According to RPBE//rev-vdW-DF2, Ru(PF₃)₅ on I-precovered Ru(0001) (2.5 I/nm²) (A = 1.59 nm²) (remark: the same calculation in rev-vdW-DF2 missed its lab check on clean surfaces; the layer has a lower arrangement that the search missed; the search may have missed a lower arrangement of the layer) has a surface binding energy of the adsorbate, Eb (negative if bound) of 0.45 eV and a change in adsorption energy relative to the clean surface (positive = weaker binding) of 0.03 eV. According to r²SCAN+rVV10, the reaction O-H* + SiMe3(NMe2) → O-SiMe3* + HNMe2 (SiMe3(NMe2) = (dimethylamino)trimethylsilane) on hydroxylated monoclinic HfO₂(1̄11) surface with 2.3 terminal and 2.3 bridging OH groups per nm² (supercell area of 1.31 nm²) (remark: this method missed its lab check on barriers; the reference surface relaxed to a lower form) has a transition-state energy relative to the separated reactants of -0.44 eV. At the r²SCAN on HSE06 geometries level, Se_O in ZnGaInO₄ in P2/m, no. 10 (Ga and Zn ordered in rows, charge +1, spin 1/2, on the O site with 2 Ga and 2 Zn at a mean 2.03 Å, about Cs symmetry, nucleus: In with 6 O at 2.13 to 2.25 Å, 4.65 Å from the atom with the most spin, mean of 2 alike) (remark: this charge is never the stable one) shows an e²Qq/h of ¹¹⁵In of 196 MHz and a site spin magnetisation (Voronoi-cell integration) of 0.000 electrons. At the ωB97M-V//ωB97X-D3(BJ) level, the gas-phase dissociation HfMeCl3⁻ → HfMeCl2⁻ + Cl (remark: not checked against measurements) shows a dissociation energy D_0 of 5.18 eV. At the rev-vdW-DF2 level, an antiparallel bilayer of PtS2 sliding from AbC AcB to AbC BaC stacking (sites lettered from the bottom, anions in capitals) (remark: not checked against measurements; sensitive to the choice of valence shells) shows an EDW (shear wall, FK model) of 0.923 eV/nm, a FK-model line energy of a tensile stacking boundary of 1.534 eV/nm and a width of a tensile domain wall in the Frenkel–Kontorova model of 4.94 nm. At the HSE06 on r²SCAN geometries level, an In atom (neighbours O at 2.08, 2.09, 2.13, 2.14 and 2.18 Å; nearest metal Zn at 2.85 Å; 5.18 Å from the defect) at an O vacancy holding one H (charge 0; as H on metal; the missing O was bonded to 2 In and 1 Zn; nearest metals In at 2.3 Å, Zn at 2.5 Å, Zn at 2.6 Å, In at 2.7 Å and In at 2.8 Å) in amorphous In-Zn-O with In:Zn = 1:5 (remark: not checked against measurements; a learned potential made the glass; the structure isn't a minimum in HSE06; this method's Ga and In couplings were 30 to 70% too small in two measured radicals; the isotropic part lacks core polarization; this form is never the stable one in HSE06) shows an isotropic hyperfine interaction with the indium-115 nucleus of 74.8 MHz, a principal value of A(¹¹⁵In) with the smallest magnitude of 70.4 MHz, a ¹¹⁵In hyperfine coupling tensor principal component (intermediate in magnitude) of 70.8 MHz and a largest-magnitude principal value of the ¹¹⁵In hyperfine tensor of 83.4 MHz. At the optB88-vdW on rev-vdW-DF2 geometries level, an ordered monolayer of the phosphonic acid C4H11O3P (R-PO(OH)2 → RPO3H* + ½ H2, R = butyl) on unmodified cobalt (0001) (4.76 molecules/nm², 1 per cell) (remark: not checked against measurements) shows a reaction energy per molecule relative to the uncoated surface and gas-phase molecules (negative = favorable) of -2.24 eV. According to optB88-vdW//rev-vdW-DF2, CH₃CH₂CH₃(a) → CH₃CH₂CH₂(a) + H(a) on the Mo(321) facet (remark: not checked against measurements) has a ΔrE for separately adsorbed species of -0.83 eV. At the ωB97M-V//ωB97X-D3(BJ) level, gaseous Pt(CO)2(CNMe) (name: dicarbonyl(methyl isocyanide)platinum) shows an energy of the relaxed cation relative to the cation at the neutral geometry of -1.05 eV and an E(anion//anion) − E(anion//neutral) of -0.31 eV. At the rev-vdW-DF2 level, Cr(CO)₆ adsorbed on a bare TiN(100) slab (not dissociated, surface concentration 0.86E14 cm-2) shows a shortest interfacial C-Ti bond, adsorbate C to substrate Ti of 2.14 Å. According to HSE06, F_C in diamond (C) (total magnetic moment 2 μB for q = -1 and 1 μB for q = -2) (remark: from an extrapolated curve; such barriers missed their lab check, and real ones can be far lower) has a classical electron capture barrier at charge -1 from the configuration coordinate diagram of 0.00 eV. According to HSE06, Ti migration by the interstitial mechanism in Si2N2O in Cmc21 (path: the lowest for long-range travel along one line, charge +2) (remark: a rival form or path lies close; not checked against measurements) has a migration volume (positive if pressure raises the barrier) of 6.5 Å3.